Simulation summary

BEEF-vdW gives a neutral O interstitial in Ta2W2VC5 (space group I4/mmm) (50-atom cell) (remark: doubtful: the cells may differ in a second way, such as a distortion that only some of them made, so their differences needn't come from the stated change) a density of states within about 0.4 eV of the Fermi level of 0.436 states/eV per atom.
LDA gives AlB2-type TiB₂ (space group No. 191) a density of states within about 0.4 eV of the Fermi level of 0.142 states/eV per atom.
r²SCAN+rVV10 predicts that orthorhombic Ge₈SiC (space group No. 44) has a density of states within about 0.4 eV of the Fermi level of 0.071 states/eV per atom.
r²SCAN+rVV10 predicts that trigonal V₆CuP (space group No. 143) has a density of states within about 0.4 eV of the Fermi level of 1.053 states/eV per atom.
LDA gives the Ti_Nb defect in hexagonal Nb₂PdAl₃ (space group No. 194) (1 in 12) a density of states within about 0.4 eV of the Fermi level of 0.523 states/eV per atom.
r²SCAN+rVV10 predicts that monoclinic Ga₃B₅N₄As₄ (space group No. 8) (remark: doubtful) has a density of states within about 0.4 eV of the Fermi level of 0.114 states/eV per atom.
MGGAC predicts that O substituting for C in Ti2C (space group I41/amd) (1 in 8) has a density of states within about 0.4 eV of the Fermi level of 0.570 states/eV per atom.
HSE06 predicts that a neutral Pd vacancy in Sc4CoPd2Zn (space group R-3m) (32-atom cell) has a density of states within about 0.4 eV of the Fermi level of 0.455 states/eV per atom.
HSEsol predicts that orthorhombic MgScPd₅Pt (space group No. 24) has a density of states within about 0.4 eV of the Fermi level of 0.630 states/eV per atom and an energy of mixing from MgScPd6 and MgScPt6 in the P4/mmm structure of 5.963 meV/atom.
r²SCAN+rVV10 predicts that the Ti_Al× defect in tetragonal TiMn₂Al (space group No. 123) (32-atom cell) (remark: doubtful) has a density of states within about 0.4 eV of the Fermi level of 0.637 states/eV per atom, a spin polarisation near the Fermi level of -37.05 %, a net spin moment of the cell of 27.02 μB and a largest spin moment on one atom of 2.613 μB.
r²SCAN+SOC gives the Cuᵢ× defect in tetragonal CaCu₈As₄ (space group No. 87) (26-atom cell) a density of states within about 0.4 eV of the Fermi level of 0.262 states/eV per atom.
r²SCAN gives the Ag_Zn defect (11-fold site) in hexagonal LaPt₄Zn₆ (space group No. 187) (1 in 18) a density of states within about 0.4 eV of the Fermi level of 0.350 states/eV per atom.